Simulation summary

Within r2SCAN+rVV10, the point defect Ti_Ni^× in ordered Hf0.5Ti0.5NiCuIn (P-4m2) (32-atom supercell) is found to have a N(E) within ~0.4 eV of EF of 0.455 states/eV per atom, a spin polarization P close to the Fermi level of -2.55 %, a net spin magnetic moment per cell of 3.449 Bohr magnetons and a largest on-site spin moment of 1.461 Bohr magnetons. Al3Ni (Pnma) was studied in HSE03, where its N(E) within ~0.4 eV of EF equals 0.242 states/eV per atom. Bi substituting for Zr in Zr4Nb2C3N3 (C2/m) (1 in 12) was studied in HSE03, where its N(E) within ~0.4 eV of EF equals 0.237 states/eV per atom. The point defect V_Rh^× (4-fold site) in Rh6LaSi3Sb (P-6m2) (33-atom supercell) was studied in OFR2, where its N(E) within ~0.4 eV of EF equals 0.428 states/eV per atom. Within optPBE-vdW, SnCuAg2S4 (I-4) is found to have a N(E) within ~0.4 eV of EF of 0.574 states/eV per atom. Within TASK, Au6MgGe (P4/mmm) is found to have a N(E) within ~0.4 eV of EF of 0.307 states/eV per atom. Within WC, the point defect Cu_Ru^× (site 2 of 2) in Al6CuNi3Ru2 (P4mm) (48-atom supercell) is found to have a N(E) within ~0.4 eV of EF of 0.374 states/eV per atom. AlCu2Ti (Fm-3m) was studied in GAM, where its N(E) within ~0.4 eV of EF equals 0.499 states/eV per atom. C substituting for N (next to 2 Ti and 2 Zr) in ZrTi2N4 (Cmcm) (1 in 24) was studied in vdW-DF3-opt1, where its N(E) within ~0.4 eV of EF equals 0.161 states/eV per atom. A neutral Mo-on-Cu antisite in MoCuAl2 (P4/mmm) (32-atom cell) was studied in HISS, where its N(E) within ~0.4 eV of EF equals 0.226 states/eV per atom, its spin polarization P close to the Fermi level equals 1.43 % and its largest on-site spin moment equals 1.267 Bohr magnetons. Rb2NaMgF6 (I4/mmm) was studied in r2SCAN+D4, where its N(E) within ~0.4 eV of EF equals 1.417 states/eV per atom. Within GGA-PBEsol, the point defect V_O^× (site 1 of 4) in Ag3As2O8 (P-1) (26-atom supercell) is found to have a N(E) within ~0.4 eV of EF of 0.340 states/eV per atom. Within r2SCAN+SOC, the point defect Ce_Ba in MoBaO3 (R-3m) (1/7 substitution) is found to have a N(E) within ~0.4 eV of EF of 0.705 states/eV per atom. La3Pt2Cu2Ge4 (Immm) was studied in r²SCAN, where its N(E) within ~0.4 eV of EF equals 0.587 states/eV per atom. Within r2SCAN+rVV10+SOC, Au2PdHf (Pmmn) is found to have a N(E) within ~0.4 eV of EF of 0.384 states/eV per atom. The point defect Pt_Rh^× in In2Pt5Rh (Pbam) (32-atom supercell) was studied in GGA-PBEsol, where its N(E) within ~0.4 eV of EF equals 0.750 states/eV per atom. Within GAM, the point defect O_C (next to 3 Hf and 3 Zr) in ordered Hf1.5Zr0.5CN (R3m) (1/8 substitution) is found to have a N(E) within ~0.4 eV of EF of 0.255 states/eV per atom. The point defect V_Ti^× (site 3 of 3) in ordered Zr1.5Ti1.5TaSi4 (Pm) (32-atom supercell) was studied in r2SCAN+SOC, where its N(E) within ~0.4 eV of EF equals 0.410 states/eV per atom. Within r2SCAN+SOC, the point defect V_Ti^× (site 4 of 5) in Sn3InTi12 (Pmmm) (32-atom supercell) is found to have a N(E) within ~0.4 eV of EF of 1.381 states/eV per atom. The point defect Cl_S in ZnCu2AsS4 (I-42m) (1/16 substitution) was studied in r²SCAN, where its N(E) within ~0.4 eV of EF equals 0.273 states/eV per atom. The point defect Pt_Ni^× in Al4Ni2PtCo (I4/mmm) (32-atom supercell) was studied in GGA-PBEsol, where its N(E) within ~0.4 eV of EF equals 0.491 states/eV per atom, its spin polarization P close to the Fermi level equals -11.38 %, its net spin magnetic moment per cell equals 3.152 Bohr magnetons and its largest on-site spin moment equals 0.699 Bohr magnetons. Within optB88-vdW, Ni3Co8Fe (P-31m) is found to have a N(E) within ~0.4 eV of EF of 1.135 states/eV per atom, a spin polarization P close to the Fermi level of -58.30 % and a largest on-site spin moment of 2.504 Bohr magnetons. A neutral Zr-on-Mg antisite (site 1 of 2) in Mg4ZrNb3N8 (R-3m) (32-atom cell) was studied in HSE, where its N(E) within ~0.4 eV of EF equals 0.255 states/eV per atom. A neutral Ga-on-Mg antisite (next to 8 Au, 2 Ga and 4 Mg) in Mg5Au6Ga (C2/m) (24-atom cell) was studied in PBEsol+SOC (remark: doubtful), where its N(E) within ~0.4 eV of EF equals 0.323 states/eV per atom.